Computed values

Task: estimate the r2SCAN result for 6H-perovskite Ba3SmRu2O9.
Answer: first-neighbor distance r(Ru–O) 1.92 Å, first-neighbor distance r(Sm–O) 2.27 Å and first-neighbor distance r(Ba–O) 2.83 Å

Task: estimate the r2SCAN result for Na3YIn2O6 in C2/m, monoclinic.
Answer: first-neighbor distance r(In–O) 2.21 Å, first-neighbor distance r(Y–O) 2.28 Å and first-neighbor distance r(Na–O) 2.39 Å

Task: estimate the r2SCAN result for LaPd2Ga2 in P4/nmm, tetragonal.
Answer: first-neighbor distance r(Pd–Ga) 2.50 Å and first-neighbor distance r(La–Ga) 3.33 Å

Task: estimate the r2SCAN result for CaAgF3 in Pnma.
Answer: first-neighbor distance r(Ca–F) 2.24 Å and first-neighbor distance r(Ag–F) 2.40 Å

Q: What does r2SCAN give for cadmium sulphite-II?
A: The first-neighbor distance r(S–O) is 1.54 Å and the first-neighbor distance r(Cd–O) is 2.26 Å.

Task: estimate the r²SCAN+rVV10 result for C15H15MnN4O5 in P-1, triclinic.
Answer: first-neighbor distance r(C–H) 1.08 Å, first-neighbor distance r(C–O) 1.15 Å, first-neighbor distance r(C–N) 1.34 Å and first-neighbor distance r(Mn–C) 1.76 Å

Task: estimate the r2SCAN result for SrCu2Al in R3m, rhombohedral.
Answer: closest Cu–Cu contact distance 2.46 Å, first-neighbor distance r(Cu–Al) 2.49 Å and first-neighbor distance r(Sr–Cu) 3.14 Å

Q: What does r²SCAN+rVV10 give for PoS2 in C2/m, monoclinic?
A: The closest S–S contact distance is 2.09 Å and the first-neighbor distance r(Po–S) is 2.78 Å.